First-principles data

non-crystalline HfF4, ligand transfer F* + Al(C2H5)3 → C2H5* + AlF(C2H5)2, which hands C2H5 to a top Hf atom (originally bonded to 6 F), periodic surface cell, 1.39 nm² in area
functional: r2SCAN+rVV10
remark: one site of one small amorphous model
C-Hf distance at the transition state (a bond that the reaction forms): 2.27 Å
Al-F distance at the transition state (a bond that the reaction forms): 1.77 Å
Al-C distance at the transition state (a bond that the reaction breaks): 2.72 Å
F-Hf distance at the transition state (a bond that the reaction breaks): 2.11 Å
lower bound on the transition state's imaginary frequency: 108 cm-1

tetragonal ordered Mg0.5Zn0.5Se (P-4m2, no. 115), Fe in an interstitial position, chemically ordered alloy, growth conditions giving the lowest formation energy, Δμ(Fe) = 0 eV with respect to elemental Fe
functional: r2SCAN+rVV10 with HSE06 band edges
remark: a lower state may be missing; not checked against measurements
formation energy with Fermi level at valence band top (charge +2): -0.62 eV
formation energy with Fermi level at valence band top (charge +1): 0.54 eV
formation energy with Fermi level at valence band top (charge 0): 3.16 eV
formation energy with Fermi level at valence band top (charge -1): 6.67 eV
formation energy with Fermi level in mid gap: 2.01 eV

reaction Hf(NH2)CpCl3* → Hf(NH2)CpCl2* + Cl* on Hf/N-terminated HfN(100)
functional: rev-vdW-DF2
remark: this method puts whole depositions too far uphill
reaction energy (each species adsorbed separately): -0.58 eV

MoSi2 (P6222), C40 structure, in tension along [0001], other stresses relaxed
functional: r2SCAN meta-GGA
remark: treated as a metal, though r2SCAN gives it a small gap; past the first instability in r2SCAN
distance between the Si-Si neighbours that the load stretches most (at 30% tensile strain): 3.121 Å
distance between the Si-Si neighbours that the load stretches most (at 32.5% tensile strain): 3.171 Å

amorphous In-Ga-Zn oxide (In:Ga:Zn = 1:3:2), O atom (bonded to 2 Ga and 1 Zn; 3.57 Å from the defect) at interstitial H (charge -1; as a hydroxyl; nearest metals Ga at 2.4 Å, Zn at 2.4 Å, In at 2.7 Å, Ga at 3.0 Å and Ga at 3.0 Å)
functional: r2SCAN meta-GGA
remark: such values missed their lab check; a learned potential made the glass; metals trap two of the electrons, and in HSE06 such forms are almost never as stable as charge +1
quadrupole coupling C_Q of ¹⁷O: 4.63 MHz
field-gradient asymmetry η: 0.71

pristine MgO(100) surface, reaction MgCl2(THF)* + THF(g) → MgCl2(THF)2* at a top Mg atom (originally bonded to 5 O), periodic surface cell, 1.41 nm² in area
functional: HSE06-D3(BJ)//r2SCAN+rVV10
remark: not checked against measurements; a state may be metastable
reaction energy of the ligand's uptake: -0.27 eV

cubic molybdenum (Im-3m, no. 229), pair of substitutional manganese (replacing molybdenum) and interstitial hydrogen atoms, 108-site cell, d_pair = 1.75 Å, 2 host neighbors in common, CN(H–Mo) = 3
functional: r2SCAN meta-GGA
change in the relaxation volume on pairing: -0.4 Å³
largest displacement of a host atom: 0.05 Å
Bader charge of Mn: 0.30 e
shortest Mn-Mo distance: 2.66 Å
displacement of Mn off the lattice site: 0.14 Å
Bader charge of H: -0.52 e

amorphous InGaZnO_x (In/Ga/Zn molar ratio 5/1/3), Ga atom (bonded to 4 O; 3.63 Å from the defect) at interstitial H (charge -1; as H on metal; nearest metals Zn at 1.7 Å, In at 1.9 Å, Zn at 2.5 Å, Ga at 2.9 Å and In at 3.2 Å)
functional: LAK on r2SCAN geometries
remark: such values missed their lab check; a learned potential made the glass; usually not the lowest form at this charge
quadrupole coupling C_Q of ⁷¹Ga: 13.9 MHz

the reaction SiH2I2* → SiHI2* + H* on Si-terminated MnP-type RhSi(011) (axes b < a < c) precovered with 8.8 Cl per nm², 1.58 nm² cell
functional: harmonic transition-state theory on optB88-vdW//rev-vdW-DF2
remark: the same calculation in rev-vdW-DF2 missed its lab check on clean surfaces' barriers; any barrier to entering the layer is left out; no saddle, and the path may rise further
log10 of the reaction probability per collision from the gas (300 °C, if the layer doesn't block it): -4.7

cubic yttrium sesquioxide, F incorporated on the O sublattice next to Ca incorporated on the Y sublattice, charge +1, spin 1/2, on the Y site with 6 O at a mean 2.28 Å, about C1 symmetry, nucleus: Y with 6 O at 2.16 to 2.55 Å, 2.55 Å from the atom with the most spin
functional: HSE06 hybrid DFT
net spin on the atom (in its Voronoi cell): -0.002 electrons
net s spin on the atom (in its PAW sphere): -0.002 electrons
net p spin on the atom (in its PAW sphere): 0.004 electrons
net d spin on the atom (in its PAW sphere): -0.005 electrons
net f spin on the atom (in its PAW sphere): 0.004 electrons

N on O's site near the interface of Al2O3 on GaN(0001), 0.8 Å into the amorphous Al2O3 from interface 1, the Ga face, (0001), of GaN against Al2O3, at a site bonded to 2 Al + 1 Ga
functional: HSE06 hybrid DFT
remark: one site in one model
net spin moment (charge state -1): 0.00 μB
length of the N atom's shortest bond, to Ga (charge state -1): 1.870 Å
intrinsic atomic orbital (IAO) charge of the N atom (charge state -1): -1.05 e

amorphous InGaZnO_x (In/Ga/Zn molar ratio 10/1/1), O atom (bonded to 4 In; 2.60 Å from the defect) at interstitial H (charge +1; as a hydroxyl; nearest metals Zn at 2.5 Å, In at 2.7 Å, In at 2.8 Å, In at 2.8 Å and In at 3.4 Å)
functional: LAK on r2SCAN geometries
remark: such values missed their lab check; a learned potential made the glass
quadrupole coupling C_Q of ¹⁷O: 2.56 MHz